Ni$_3$Te$_2$S$_2$ (R$\bar{3}$c) by DFT (r2SCAN) => calculated bandgap 0.00 eV
MnNi6In2Ge4 (P6/mmm) by DFT-PBE => calculated bandgap 0.00 eV
MnRh$_2$Se$_4$ (C2/m) by r2SCAN+rVV10 => calculated bandgap 0.15 eV
RbKO (R$\bar{3}$m) by r2SCAN+rVV10 => calculated bandgap 1.43 eV